Relaxed structures from a DFT study of Cu on Ga's site at the threading edge (a-type) dislocation in GaN (P63mc)

They can include metastable forms and reference structures, such as a clean host or a free molecule. Learned potentials proposed many of the starting structures, and made any amorphous part.

The defect in the dipole's cell (CuGa339N340, charge -1, net moment 1 μB), relaxed in r2SCAN:
680
Lattice="27.1075 0 -0.0001 1.6682 27.6389 -0.0003 0 0 10.3674" pbc="T T T"
Ga 22.799 0.192 0
Ga 16.05 0.341 0.003
Ga 26.209 0.358 0.001
Ga 2.514 0.546 0.001
Ga 12.658 0.535 0.001
Ga 5.912 0.702 0.001
Ga 9.272 0.701 0.001
Ga 17.814 2.947 -0.001
Ga 21.128 2.893 -0.001
Ga 24.45 2.945 -0.001
Ga 0.717 3.094 0
Ga 14.457 3.104 0
Ga 4.137 3.293 0
Ga 11.054 3.309 -0.001
Ga 7.599 3.47 0.001
Ga 18.035 8.441 -0.001
Ga 21.159 8.382 0
Ga 24.292 8.408 0
Ga 27.402 8.522 0
Ga 14.95 8.578 -0.001
Ga 3.329 8.73 0
Ga 19.639 11.189 -0.001
Ga 22.708 11.161 0
Ga 25.766 11.249 0
Ga 4.563 17.341 0
Ga 7.641 17.411 0
Ga 10.722 17.377 0
Ga 2.947 20.056 -0.001
Ga 12.324 20.112 0
Ga 6.066 20.155 0
Ga 9.201 20.174 0
Ga 7.612 22.914 -0.001
Ga 10.844 22.898 -0.001
Ga 22.77 25.038 0.011
Ga 19.327 25.202 0.009
Ga 26.27 25.255 0
Ga 2.575 25.452 -0.001
Ga 5.933 25.594 -0.001
Ga 9.249 25.639 0
Ga 21.266 19.363 0.119
N 18.034 8.449 1.949
N 21.16 8.386 1.949
N 24.294 8.412 1.949
N 27.406 8.532 1.947
N 14.943 8.594 1.947
N 3.335 8.75 1.94
N 11.929 8.81 1.937
N 6.159 9.157 1.893
N 9.115 9.197 1.887
N 19.644 11.201 1.94
N 22.706 11.17 1.94
N 16.612 11.345 1.941
N 25.759 11.261 1.94
N 1.655 11.472 1.939
N 13.621 11.553 1.939
N 4.586 11.785 1.925
N 10.689 11.832 1.923
N 7.633 11.929 1.919
N 21.185 13.945 1.929
N 24.214 13.981 1.929
N 18.18 14.09 1.934
N 27.201 14.197 1.935
N 15.2 14.31 1.939
N 3.058 14.471 1.935
N 12.225 14.532 1.935
N 6.097 14.634 1.933
N 9.178 14.652 1.933
N 22.703 16.671 1.908
N 19.724 16.807 1.922
N 25.661 16.901 1.926
N 16.767 17.066 1.937
N 1.517 17.184 1.937
N 13.772 17.264 1.938
N 4.556 17.354 1.939
N 7.639 17.42 1.94
N 10.725 17.389 1.94
N 21.293 19.543 1.935
N 24.088 19.559 1.893
N 18.406 19.806 1.932
N 27.005 19.89 1.931
N 15.395 19.99 1.937
N 2.955 20.063 1.941
N 12.318 20.118 1.944
N 6.067 20.157 1.945
N 9.199 20.176 1.946
N 20.567 22.441 1.884
N 24.946 22.481 1.941
N 28.229 22.693 1.948
N 19.444 0.159 1.97
N 22.799 0.162 1.971
N 16.042 0.324 1.968
N 26.211 0.324 1.965
N 2.514 0.514 1.964
N 12.653 0.511 1.966
N 5.91 0.682 1.97
N 9.268 0.684 1.97
N 17.815 2.93 1.965
N 21.129 2.878 1.963
N 24.45 2.921 1.964
N 0.719 3.064 1.964
N 14.453 3.083 1.965
N 4.137 3.26 1.968
N 11.05 3.281 1.969
N 7.597 3.462 1.982
N 19.517 5.632 1.959
N 22.768 5.62 1.958
N 16.253 5.721 1.96
N 26.043 5.69 1.96
N 2.263 5.846 1.964
N 12.939 5.89 1.964
N 5.681 6.118 1.975
N 9.527 6.163 1.974
N 17.314 22.621 1.952
N 4.373 22.834 1.952
N 14.07 22.793 1.953
N 7.611 22.904 1.954
N 10.84 22.89 1.954
N 22.795 25.001 1.988
N 19.283 25.212 1.973
N 26.28 25.221 1.965
N 2.579 25.422 1.96
N 15.898 25.391 1.96
N 5.932 25.572 1.961
N 9.245 25.623 1.962
N 12.555 25.557 1.961
Ga 18.951 21.622 2.515
Ga 19.463 2.008 2.592
Ga 22.79 2.011 2.593
Ga 16.101 2.156 2.594
Ga 26.165 2.159 2.594
Ga 2.465 2.347 2.596
Ga 12.714 2.348 2.596
Ga 5.896 2.536 2.599
Ga 9.298 2.54 2.599
Ga 21.138 4.719 2.593
Ga 17.865 4.771 2.592
Ga 24.417 4.761 2.593
Ga 0.633 4.895 2.594
Ga 14.555 4.916 2.593
Ga 4.026 5.09 2.599
Ga 11.173 5.116 2.598
Ga 7.591 5.322 2.636
Ga 19.577 7.472 2.594
Ga 22.735 7.46 2.594
Ga 25.89 7.526 2.594
Ga 16.438 7.559 2.594
Ga 1.904 7.666 2.596
Ga 13.343 7.71 2.595
Ga 4.931 7.878 2.596
Ga 10.341 7.918 2.594
Ga 21.167 10.221 2.592
Ga 24.258 10.247 2.593
Ga 18.087 10.287 2.593
Ga 15.049 10.436 2.592
Ga 27.325 10.368 2.593
Ga 3.226 10.587 2.591
Ga 12.057 10.648 2.589
Ga 6.144 10.949 2.59
Ga 9.141 10.98 2.588
Ga 19.645 13.03 2.588
Ga 22.708 12.995 2.588
Ga 25.763 13.089 2.589
Ga 16.628 13.185 2.589
Ga 1.655 13.31 2.589
Ga 13.645 13.397 2.588
Ga 4.618 13.597 2.591
Ga 10.674 13.641 2.591
Ga 7.643 13.726 2.591
Ga 21.178 15.76 2.579
Ga 24.234 15.794 2.582
Ga 18.178 15.925 2.581
Ga 27.22 16.029 2.587
Ga 15.213 16.157 2.587
Ga 3.081 16.299 2.59
Ga 12.219 16.359 2.59
Ga 6.113 16.451 2.592
Ga 9.177 16.47 2.592
Ga 22.669 18.472 2.558
Ga 19.785 18.654 2.563
Ga 25.635 18.717 2.584
Ga 16.852 18.918 2.584
Ga 1.475 19.02 2.588
Ga 13.828 19.101 2.587
Ga 4.534 19.182 2.59
Ga 7.639 19.248 2.591
Ga 10.748 19.218 2.59
Ga 26.684 21.701 2.581
Ga 15.656 21.817 2.573
Ga 2.788 21.887 2.585
Ga 12.434 21.949 2.586
Ga 6.01 21.987 2.588
Ga 9.224 22.008 2.588
Ga 20.95 24.158 2.559
Ga 24.596 24.292 2.59
Ga 17.549 24.44 2.573
Ga 28.036 24.513 2.587
Ga 14.192 24.624 2.584
Ga 4.289 24.664 2.588
Ga 7.6 24.739 2.589
Ga 10.888 24.726 2.589
Ga 22.779 26.877 2.592
Ga 19.372 27.029 2.588
Ga 26.206 27.056 2.591
Ga 15.978 27.221 2.59
Ga 2.516 27.252 2.592
Ga 5.911 27.412 2.592
Ga 12.599 27.398 2.591
Ga 9.258 27.467 2.593
Ga 7.649 8.443 2.718
Ga 23.68 21.236 2.666
N 19.58 7.471 4.541
N 22.734 7.461 4.541
N 25.885 7.526 4.539
N 16.447 7.554 4.539
N 1.888 7.659 4.535
N 13.365 7.697 4.533
N 4.901 7.855 4.525
N 10.38 7.89 4.522
N 7.654 8.152 4.512
N 21.166 10.21 4.535
N 24.263 10.236 4.534
N 18.082 10.272 4.535
N 15.043 10.416 4.534
N 27.334 10.352 4.533
N 3.238 10.568 4.53
N 12.05 10.627 4.528
N 6.161 10.905 4.508
N 9.129 10.94 4.505
N 19.636 13.008 4.526
N 22.713 12.977 4.526
N 25.781 13.069 4.527
N 16.613 13.159 4.529
N 1.675 13.288 4.529
N 13.629 13.372 4.531
N 4.637 13.571 4.523
N 10.66 13.617 4.522
N 7.645 13.704 4.519
N 21.176 15.729 4.512
N 24.255 15.767 4.513
N 18.158 15.89 4.518
N 27.236 16.008 4.525
N 15.199 16.13 4.53
N 3.097 16.277 4.529
N 12.206 16.338 4.53
N 6.121 16.435 4.529
N 9.173 16.453 4.529
N 22.712 18.416 4.472
N 19.748 18.583 4.49
N 25.628 18.706 4.512
N 16.849 18.89 4.528
N 1.477 19.001 4.531
N 13.823 19.082 4.534
N 4.537 19.171 4.535
N 7.638 19.239 4.537
N 10.744 19.207 4.537
N 23.516 21.312 4.519
N 18.901 21.595 4.519
N 26.664 21.704 4.541
N 15.65 21.811 4.54
N 2.785 21.89 4.543
N 12.433 21.949 4.544
N 6.009 21.992 4.545
N 9.223 22.011 4.545
N 19.462 2.038 4.558
N 22.795 2.039 4.558
N 16.101 2.187 4.557
N 26.169 2.193 4.555
N 2.466 2.382 4.559
N 12.712 2.38 4.56
N 5.898 2.56 4.569
N 9.295 2.563 4.569
N 21.14 4.736 4.551
N 17.867 4.789 4.551
N 24.418 4.78 4.551
N 0.629 4.92 4.552
N 14.561 4.936 4.552
N 4.023 5.119 4.561
N 11.177 5.141 4.561
N 7.594 5.333 4.594
N 20.979 24.248 4.551
N 24.606 24.32 4.561
N 17.543 24.471 4.551
N 28.036 24.537 4.552
N 14.188 24.643 4.55
N 4.29 24.685 4.551
N 10.885 24.741 4.551
N 7.6 24.755 4.551
N 22.783 26.912 4.568
N 19.374 27.073 4.559
N 26.212 27.094 4.557
N 2.52 27.287 4.555
N 15.974 27.255 4.556
N 5.913 27.439 4.558
N 12.594 27.424 4.558
N 9.257 27.489 4.558
Ga 19.441 0.182 5.189
Ga 22.794 0.184 5.184
Ga 16.046 0.346 5.188
Ga 26.208 0.357 5.185
Ga 2.514 0.545 5.185
Ga 12.657 0.536 5.185
Ga 5.912 0.702 5.185
Ga 9.272 0.701 5.185
Ga 17.815 2.948 5.184
Ga 21.128 2.893 5.184
Ga 24.448 2.942 5.183
Ga 0.716 3.093 5.183
Ga 14.457 3.105 5.184
Ga 4.137 3.292 5.184
Ga 11.054 3.31 5.183
Ga 7.599 3.469 5.185
Ga 19.518 5.638 5.182
Ga 22.766 5.629 5.182
Ga 16.259 5.728 5.179
Ga 26.037 5.701 5.18
Ga 2.256 5.858 5.176
Ga 12.949 5.897 5.174
Ga 5.683 6.141 5.172
Ga 9.527 6.191 5.17
Ga 18.035 8.441 5.183
Ga 21.159 8.381 5.183
Ga 24.292 8.407 5.184
Ga 27.403 8.521 5.184
Ga 14.95 8.578 5.183
Ga 3.329 8.73 5.184
Ga 11.941 8.787 5.181
Ga 6.195 9.101 5.163
Ga 9.09 9.141 5.16
Ga 19.639 11.188 5.183
Ga 22.708 11.159 5.183
Ga 25.767 11.247 5.184
Ga 16.605 11.327 5.182
Ga 1.666 11.453 5.182
Ga 13.615 11.532 5.18
Ga 4.609 11.757 5.178
Ga 10.673 11.805 5.177
Ga 7.637 11.905 5.176
Ga 21.181 13.928 5.18
Ga 24.224 13.964 5.182
Ga 18.167 14.069 5.181
Ga 27.216 14.18 5.18
Ga 15.189 14.291 5.179
Ga 3.078 14.45 5.181
Ga 12.212 14.512 5.181
Ga 6.107 14.618 5.181
Ga 9.175 14.637 5.181
Ga 22.709 16.644 5.179
Ga 19.709 16.768 5.18
Ga 25.666 16.893 5.175
Ga 16.763 17.051 5.178
Ga 1.528 17.166 5.18
Ga 13.768 17.247 5.182
Ga 4.564 17.341 5.183
Ga 7.642 17.411 5.184
Ga 10.723 17.377 5.184
Ga 24.047 19.592 5.151
Ga 18.436 19.791 5.18
Ga 26.986 19.878 5.177
Ga 15.413 19.978 5.184
Ga 2.947 20.056 5.183
Ga 12.327 20.112 5.184
Ga 6.066 20.155 5.184
Ga 9.203 20.174 5.184
Ga 24.891 22.475 5.157
Ga 17.328 22.632 5.18
Ga 28.212 22.702 5.174
Ga 4.368 22.846 5.181
Ga 14.085 22.8 5.18
Ga 7.613 22.913 5.183
Ga 10.848 22.897 5.182
Ga 22.78 25.026 5.194
Ga 19.287 25.24 5.197
Ga 26.27 25.253 5.185
Ga 15.909 25.411 5.184
Ga 2.574 25.451 5.183
Ga 5.932 25.593 5.183
Ga 9.249 25.638 5.183
Ga 12.562 25.573 5.183
Ga 21.281 19.262 5.301
Ga 20.412 22.56 5.309
N 26.211 0.325 7.148
N 2.514 0.514 7.148
N 12.652 0.512 7.15
N 17.815 2.929 7.149
N 21.129 2.877 7.147
N 24.449 2.92 7.147
N 0.719 3.064 7.147
N 14.452 3.083 7.148
N 19.517 5.632 7.142
N 22.768 5.62 7.142
N 16.253 5.721 7.144
N 26.042 5.69 7.143
N 2.263 5.846 7.147
N 12.939 5.89 7.148
N 18.034 8.449 7.133
N 21.16 8.386 7.133
N 24.294 8.412 7.132
N 27.406 8.532 7.131
N 14.943 8.594 7.131
N 3.335 8.75 7.123
N 11.929 8.81 7.12
N 6.159 9.157 7.076
N 9.115 9.197 7.071
N 19.644 11.202 7.124
N 22.706 11.171 7.123
N 16.612 11.345 7.125
N 25.759 11.262 7.124
N 1.655 11.472 7.123
N 13.621 11.553 7.122
N 4.586 11.785 7.109
N 10.689 11.832 7.107
N 7.633 11.929 7.103
N 21.185 13.946 7.112
N 24.214 13.982 7.114
N 18.18 14.09 7.118
N 27.201 14.196 7.118
N 15.2 14.31 7.121
N 3.058 14.471 7.119
N 12.225 14.532 7.119
N 6.097 14.634 7.117
N 9.179 14.652 7.117
N 22.703 16.678 7.097
N 19.722 16.809 7.107
N 25.661 16.899 7.107
N 16.767 17.064 7.117
N 1.518 17.184 7.12
N 13.772 17.264 7.123
N 4.556 17.354 7.123
N 7.639 17.42 7.124
N 10.725 17.389 7.124
N 21.286 19.536 7.096
N 24.09 19.555 7.069
N 18.404 19.805 7.104
N 27.006 19.89 7.117
N 15.394 19.991 7.123
N 2.955 20.063 7.124
N 12.318 20.118 7.127
N 6.067 20.157 7.128
N 9.199 20.176 7.129
N 20.506 22.471 7.138
N 24.96 22.484 7.116
N 17.307 22.62 7.13
N 28.235 22.695 7.129
N 4.374 22.835 7.135
N 14.067 22.794 7.134
N 7.611 22.904 7.137
N 10.839 22.89 7.137
N 26.282 25.222 7.149
N 2.58 25.423 7.143
N 15.897 25.391 7.144
N 5.932 25.573 7.144
N 9.245 25.623 7.145
N 12.554 25.557 7.144
N 19.444 0.158 7.156
N 22.799 0.16 7.152
N 16.041 0.325 7.151
N 5.91 0.682 7.153
N 9.268 0.684 7.154
N 4.137 3.26 7.152
N 11.05 3.281 7.153
N 7.597 3.462 7.166
N 5.681 6.118 7.159
N 9.527 6.163 7.158
N 22.796 24.994 7.163
N 19.282 25.215 7.156
Ga 19.463 2.008 7.779
Ga 22.791 2.011 7.777
Ga 16.1 2.156 7.78
Ga 26.165 2.159 7.778
Ga 2.465 2.348 7.78
Ga 12.714 2.348 7.78
Ga 5.896 2.536 7.783
Ga 9.297 2.54 7.783
Ga 21.138 4.719 7.777
Ga 17.865 4.771 7.777
Ga 24.417 4.761 7.776
Ga 0.633 4.895 7.778
Ga 14.555 4.916 7.777
Ga 4.026 5.091 7.783
Ga 11.173 5.116 7.782
Ga 7.591 5.322 7.82
Ga 19.577 7.472 7.778
Ga 22.735 7.46 7.778
Ga 25.89 7.526 7.778
Ga 16.438 7.559 7.778
Ga 1.904 7.666 7.78
Ga 13.343 7.71 7.779
Ga 4.931 7.878 7.78
Ga 10.341 7.918 7.777
Ga 21.167 10.221 7.776
Ga 24.258 10.247 7.777
Ga 18.087 10.287 7.777
Ga 15.049 10.436 7.776
Ga 27.324 10.368 7.777
Ga 3.226 10.587 7.774
Ga 12.057 10.648 7.772
Ga 6.144 10.949 7.774
Ga 9.141 10.98 7.772
Ga 19.646 13.03 7.773
Ga 22.707 12.996 7.772
Ga 25.762 13.09 7.774
Ga 16.628 13.185 7.773
Ga 1.655 13.31 7.772
Ga 13.645 13.397 7.772
Ga 4.618 13.597 7.775
Ga 10.674 13.641 7.775
Ga 7.643 13.726 7.775
Ga 21.178 15.761 7.764
Ga 24.233 15.796 7.768
Ga 18.177 15.925 7.768
Ga 27.22 16.028 7.77
Ga 15.213 16.156 7.77
Ga 3.081 16.299 7.774
Ga 12.219 16.359 7.775
Ga 6.113 16.451 7.776
Ga 9.177 16.47 7.776
Ga 22.667 18.483 7.754
Ga 19.782 18.657 7.756
Ga 25.637 18.712 7.766
Ga 16.849 18.913 7.768
Ga 1.477 19.019 7.772
Ga 13.826 19.101 7.773
Ga 4.534 19.182 7.774
Ga 7.639 19.247 7.775
Ga 10.747 19.218 7.774
Ga 18.903 21.597 7.777
Ga 26.697 21.703 7.768
Ga 15.648 21.817 7.767
Ga 2.791 21.887 7.769
Ga 12.432 21.949 7.77
Ga 6.011 21.988 7.771
Ga 9.223 22.008 7.772
Ga 20.963 24.187 7.819
Ga 24.603 24.29 7.779
Ga 17.546 24.44 7.767
Ga 28.038 24.514 7.771
Ga 14.191 24.624 7.77
Ga 4.29 24.665 7.772
Ga 7.6 24.739 7.773
Ga 10.887 24.726 7.773
Ga 22.781 26.877 7.782
Ga 19.369 27.031 7.786
Ga 26.207 27.057 7.775
Ga 15.977 27.221 7.776
Ga 2.517 27.252 7.776
Ga 5.911 27.412 7.776
Ga 12.598 27.398 7.776
Ga 9.258 27.467 7.776
Ga 7.649 8.443 7.902
Ga 23.74 21.226 7.869
N 19.462 2.039 9.743
N 22.8 2.048 9.741
N 16.099 2.187 9.741
N 26.17 2.195 9.739
N 2.467 2.383 9.742
N 12.712 2.38 9.744
N 21.14 4.737 9.735
N 17.867 4.789 9.735
N 24.419 4.783 9.734
N 0.63 4.921 9.736
N 14.561 4.936 9.736
N 4.023 5.12 9.745
N 11.177 5.141 9.745
N 19.58 7.472 9.725
N 22.734 7.462 9.725
N 25.885 7.528 9.723
N 16.447 7.554 9.723
N 1.888 7.66 9.718
N 13.365 7.697 9.717
N 4.901 7.855 9.709
N 10.379 7.889 9.706
N 7.654 8.152 9.696
N 21.167 10.211 9.718
N 24.263 10.237 9.718
N 18.082 10.272 9.718
N 15.043 10.415 9.717
N 27.333 10.354 9.717
N 3.238 10.568 9.713
N 12.049 10.626 9.712
N 6.161 10.905 9.691
N 9.128 10.939 9.688
N 19.637 13.009 9.71
N 22.713 12.979 9.71
N 25.778 13.072 9.711
N 16.614 13.159 9.713
N 1.675 13.287 9.713
N 13.627 13.369 9.714
N 4.637 13.571 9.707
N 10.659 13.616 9.706
N 7.645 13.704 9.702
N 21.175 15.731 9.695
N 24.247 15.777 9.698
N 18.162 15.893 9.704
N 27.236 16.006 9.708
N 15.193 16.122 9.713
N 3.097 16.277 9.713
N 12.204 16.337 9.714
N 6.12 16.435 9.713
N 9.172 16.453 9.713
N 22.687 18.445 9.667
N 19.754 18.595 9.681
N 25.632 18.698 9.694
N 16.826 18.864 9.708
N 1.478 19.001 9.715
N 13.815 19.08 9.718
N 4.537 19.171 9.719
N 7.637 19.239 9.72
N 10.741 19.207 9.72
N 23.563 21.299 9.702
N 18.796 21.53 9.718
N 26.675 21.707 9.727
N 15.628 21.812 9.727
N 2.789 21.891 9.727
N 12.425 21.95 9.728
N 6.009 21.992 9.728
N 9.22 22.011 9.728
N 24.613 24.325 9.746
N 17.545 24.469 9.736
N 28.04 24.538 9.736
N 14.186 24.645 9.735
N 4.291 24.686 9.735
N 10.884 24.741 9.735
N 7.6 24.755 9.735
N 19.369 27.071 9.749
N 26.216 27.098 9.741
N 2.521 27.288 9.739
N 15.973 27.255 9.741
N 5.913 27.44 9.741
N 12.593 27.425 9.742
N 9.257 27.489 9.742
N 5.898 2.561 9.752
N 9.294 2.563 9.753
N 7.594 5.333 9.778
N 21.023 24.343 9.76
N 22.801 26.936 9.752
Ga 6.195 9.101 10.347
Ga 9.09 9.141 10.343
Ga 24.055 19.584 10.342
Ga 24.898 22.482 10.348
Cu 20.374 22.558 10.346
Ga 19.441 0.177 10.365
Ga 19.518 5.638 10.365
Ga 22.767 5.629 10.365
Ga 16.259 5.728 10.363
Ga 26.038 5.702 10.364
Ga 2.256 5.859 10.36
Ga 12.949 5.897 10.358
Ga 5.684 6.141 10.356
Ga 9.527 6.191 10.354
Ga 11.941 8.787 10.365
Ga 16.605 11.327 10.366
Ga 1.666 11.453 10.366
Ga 13.614 11.53 10.364
Ga 4.609 11.757 10.361
Ga 10.673 11.804 10.36
Ga 7.637 11.905 10.359
Ga 21.181 13.932 10.364
Ga 24.221 13.971 10.365
Ga 18.169 14.072 10.364
Ga 27.216 14.179 10.364
Ga 15.187 14.286 10.364
Ga 3.077 14.45 10.365
Ga 12.211 14.511 10.365
Ga 6.107 14.618 10.365
Ga 9.175 14.637 10.365
Ga 22.698 16.666 10.358
Ga 19.715 16.783 10.361
Ga 25.667 16.89 10.36
Ga 16.755 17.04 10.363
Ga 1.527 17.166 10.364
Ga 13.766 17.246 10.365
Ga 18.405 19.773 10.366
Ga 26.986 19.878 10.359
Ga 15.407 19.978 10.362
Ga 17.336 22.621 10.361
Ga 28.217 22.704 10.359
Ga 4.369 22.846 10.365
Ga 14.078 22.8 10.364
Ga 15.916 25.406 10.364
Ga 12.562 25.574 10.366
